Simulation summary

Within PBEsol (partly with r2SCAN force constants) + T-matrix and Boltzmann transport, a substitutional Na impurity at the Al site (Na_Al) in wurtzite AlN in P63mc (defects of charge -2 at 1×10²⁰ cm⁻³, no scattering by free electrons or holes, mean over crystal directions) (remark: the same calculation in r2SCAN missed its lab check on dopants that give free carriers; the defect's scattering is probably a little low) is found to have a phonon thermal conductivity at 200 K of 244 W m⁻¹ K⁻¹, a phonon thermal conductivity at 400 K of 121 W m⁻¹ K⁻¹ and a phonon thermal conductivity at 600 K of 83.3 W m⁻¹ K⁻¹.
A Zn atom (neighbours O at 1.85, 1.94, 1.99 and 2.28 Å; nearest metal Zn at 2.78 Å; 2.86 Å from the defect) at an O vacancy (charge +2; the missing O was bonded to 1 In, 1 Ga and 2 Zn; nearest metals Zn at 2.6 Å, Zn at 2.9 Å, Ga at 3.1 Å, In at 3.1 Å and In at 3.4 Å) in amorphous indium gallium zinc oxide with an atomic ratio of In:Ga:Zn = 3:1:2 was studied in r²SCAN (remark: such values missed their lab check; a learned potential made the glass; includes a lasting rearrangement of the glass), where its C_Q(⁶⁷Zn) equals 39.7 MHz and its electric field gradient asymmetry parameter equals 0.74.
The etch reaction InF3(s) + 3 HCl(g) → InCl3(g) + 3 HF(g) of bulk solid phase of InF3 in R-3c was studied in ωB97M-V//r2SCAN+rVV10 (remark: only r2SCAN+rVV10 has a lab check's verdict), where its ΔE_rxn per atom removed (overall reaction) equals 1.59 eV.
Within PBEsol on HSE06 geometries, the H-F pair (H_i–F_i) in monoclinic ZrO2 (charge +1, spin 1/2, about C1 symmetry, nucleus: Zr with 7 O at 2.06 to 2.27 Å, 3.06 Å from the atom with the most spin) is found to have an e²qQ/h (⁹¹Zr) of -22.8 MHz and an integrated spin magnetization in the atom's Voronoi volume of -0.005 electrons.
Within transition-state theory on ωB97M-V//r2SCAN+rVV10 with a CCSD(T) cluster correction, the reaction SiH4(g) + H* → SiH3* + H2(g) (exchange with a surface group; the molecule's Si atom gives one of its own H atoms to the leaving group, and takes the surface's) at a surface Si atom that is rebonded to a step on H-covered Si(001)-2×1 with rebonded SB steps (4.73 nm² cell) (remark: not checked against measurements) is found to have a log10 of the gas-surface reaction rate in s⁻¹ per free site at a reactant gas pressure of 1 Torr and 400 °C of -11.8, a log10 of the gas-surface reaction rate in s⁻¹ per free site at a reactant gas pressure of 1 Torr and 600 °C of -7.8, a log10 of the gas-surface reaction rate in s⁻¹ per free site at a reactant gas pressure of 1 Torr and 800 °C of -5.3, a log10 of the gas-surface reaction rate in s⁻¹ per free site at a reactant gas pressure of 1 Torr and 1000 °C of -3.6 and a log10(k/s⁻¹) from the adsorbed state at 400 °C of -4.8.
An O atom (bonded to 1 In and 2 Ga at 1.92 to 2.09 Å) in amorphous In-Ga mixed oxide with a molar In-to-Ga ratio of 1:2 (defect-free, melt-quenched sample 1) was studied in r²SCAN (remark: such values missed their lab check; a learned potential made the glass), where its ¹⁷O quadrupole coupling constant (C_Q) equals 3.76 MHz and its electric field gradient asymmetry parameter equals 0.59.
Within r2SCAN on HSE06 geometries, a vacancy of O next to a vacancy of O in monoclinic HfO2 in P21/c (charge -3, spin 1/2, on the O site with 4 Hf at a mean 2.20 Å and the O site with 4 Hf at a mean 2.20 Å, about Ci symmetry, nucleus: Hf with 7 O at 2.06 to 2.26 Å, 3.37 Å from the atom with the most spin, mean of 2 alike) (remark: hardly checked against measurements for such a metal; the orbital term is left out, and may be large; the isotropic part lacks core polarization) is found to have a ¹⁷⁷Hf Fermi contact hyperfine interaction of 10.4 MHz and a dipolar ¹⁷⁷Hf hyperfine coupling constant T (A∥ = a_iso + 2T) of -0.18 MHz.
Within RPBE ΔSCF on r2SCAN+rVV10 geometries, an F atom (in FN; bonded to N) of reacted NF3 (split into FN (on Cu) and 2 × F (on Cu)) on clean Cu(111) (at a coverage of 1.14/nm²) (remark: its lab check passed, but had no case like this; other products may be lower) is found to have a binding energy of the F 1s photoemission line (zero at the Fermi level, calibrated using one measured line) of 684.26 eV.
An O atom (bonded to 1 In, 1 Ga and 1 Zn; 2.89 Å from the defect) at interstitial H (charge +1; as a hydroxyl; nearest metals Zn at 2.4 Å, Ga at 2.5 Å, Ga at 2.6 Å, In at 2.8 Å and In at 3.0 Å) in amorphous InGaZnO4 with a low mass density of 4.75 g cm⁻³ was studied in r²SCAN (remark: not checked against measurements; a learned potential made the glass; includes a lasting rearrangement of the glass; without the cell's charged background, about 0.2 eV higher per unit of positive charge; with the core hole its sign may differ), where its O 1s binding energy shift without final-state effects, relative to the O average in the defect-free film equals 0.21 eV and its O 1s binding energy shift without final-state effects, relative to the same atom in the absence of the defect equals 0.11 eV.
Within optB88-vdW//rev-vdW-DF2, NO(ads) on W(110) (lateral cell area: 1.14 nm²) (remark: a forced packing, past saturation) is found to have a mean adsorption energy (per adsorbate, negative for favorable adsorption) at a surface density of 18.4 nm⁻² of -1.81 eV.
the gas-phase reaction CHCF → CHC + F was studied in a collision-limit estimate on ωB97M-V//PBE0-D3(BJ) with Lindemann falloff (remark: not checked against measurements), where its log10 of an upper bound on the rate constant in s⁻¹ at 300 °C, in 100 Pa of N2 equals -36.9.
Within transition-state theory on HSE06-D3(BJ)//r2SCAN+rVV10, the reaction O-H* + MoO2Cl2 → O-MoO2Cl* + HCl at a full inhibitor layer of aniline (bound by aniline + OH* → C6H6N* + H2O; 2.7 per nm²), less one molecule per cell, on OH-terminated amorphous TiO2 (4.1 OH nm⁻²) (surface cell area 1.46 nm², p = 10 Pa) (remark: not checked against measurements; one patch of a glass that a learned potential made; with estimated vibrations) is found to have a log10 of the site-normalized net reaction rate in s⁻¹ at 250 °C, with competing channels neglected of 4.0, a log10 of the site-normalized net reaction rate in s⁻¹ at 400 °C, with competing channels neglected of 3.9 and a log10 of the site-normalized net reaction rate in s⁻¹ at 550 °C, with competing channels neglected of 3.2.
Within r2SCAN+rVV10, a single Si adatom on bare NiSi(010), in the setting Pnma, whose b is the shortest axis (remark: the thin slab distorts; the surface is metastable, as it has a lower form) is found to have a nearest-neighbour distance to Ni at the preferred adsorption site of 2.31 angstrom, an adatom z coordinate at its ground-state site, with the clean surface's topmost atom at z = 0 of 0.79 angstrom, a Bader charge at the preferred adsorption site of 0.20 e and a size of the adatom's Hirshfeld spin moment at its lowest-energy binding site of 0.00 μ_B.
SnO2 (P42/mnm) doped on the O site at an atomic ratio Br/(Br+O) of 2.08% (1.1×10²¹ cm⁻³) (periodic array of neutral dopants, at the undoped r2SCAN lattice, site symmetry m, no spin-orbit coupling) was studied in HSE06 on r2SCAN geometries (remark: not checked against measurements; another form is close in energy, and other methods may prefer it), where its electron–dopant scattering potential (rms matrix element × cell volume) for states 0.65 Å⁻¹ apart and 1.50 eV from the band edge equals 70 eV Å³.
Within r²SCAN, vacancy-mediated migration of Hf in TiSi2 in Fddd (Ti-site substitutional–vacancy pair, vacancy also on the Ti site, a shortest and c longest axis) is found to have a QTAIM (Bader) net atomic charge of Hf at the saddle point of 1.30 e, a μ(Hf) at the transition state of 0.0 μ_B, a saddle-point relaxation volume of 11.7 Å3, a closest Hf-Si contact in the saddle-point configuration of 2.60 angstrom and a closest Hf-Ti contact in the saddle-point configuration of 3.15 angstrom.
the reaction AlH3(N(CH3)3)* → AlH2(N(CH3)3)* + H* on Ir(111) precovered with 11.6 F per nm² (lateral cell area: 1.03 nm²) was studied in harmonic transition-state theory on rev-vdW-DF2 (remark: this method missed its lab check on clean surfaces' barriers; the saddle has no imaginary mode on a rigid slab; may be too fast, as any rise to the separated fragments isn't counted), where its log10 γ (reaction probability per gas-phase collision with the surface, no blocking by the layer, 300 °C) equals 0.0.